DFT results

formula & system & functional & remark & quadrupole coupling C_Q of ¹⁷O [MHz] \\
\hline
amorphous InGaZnO4 (cooled at 270 K/ps) & O atom (bonded to 1 In, 1 Ga and 2 Zn; 3.63 Å from the defect) at an O vacancy (charge 0; the missing O was bonded to 1 In and 3 Zn; nearest metals In at 1.4 Å, Zn at 1.7 Å, Zn at 2.1 Å, Zn at 2.4 Å and Ga at 3.7 Å) & LAK on r2SCAN geometries & such values missed their lab check; a learned potential made the glass & -3.04 \\